DFT results

## Mo (Im-3m), C-O pair (interstitial C and interstitial O), 108-site supercell
r²SCAN results
remark: not checked against measurements; the interaction reaches far, so further shells and periodic images may matter; only an order of magnitude, with no vibrational entropy
log10 of the equilibrium association constant K = [XY]/([X][Y]) in dilute solution at 100 °C (pair and free-solute concentrations per host atom): 6.9
log10 of the equilibrium association constant K = [XY]/([X][Y]) in dilute solution at 400 °C (pair and free-solute concentrations per host atom): 4.2

## Ru (P63/mmc), chlorine-fluorine complex with each atom occupying its own ruthenium vacancy in an off-centre position, supercell size: 96 sites
RPBE on rescaled r²SCAN geometries results
remark: not checked against measurements; may include binding to the vacancies beside the guests; the two sharing one site, which wasn't tried, may be lower; only an order of magnitude, with no vibrational entropy
log10 of the equilibrium association constant K = [XY]/([X][Y]) in dilute solution at 100 °C (pair and free-solute concentrations per host atom): 18.4
log10 of the equilibrium association constant K = [XY]/([X][Y]) in dilute solution at 400 °C (pair and free-solute concentrations per host atom): 10.4